Simulation summary

## alumina in C2/m
r²SCAN results
formation energy: -3.15 eV/atom
experiment: Al2O3 (α, R-3c): formation enthalpy = -1669.8 kJ/mol (298 K)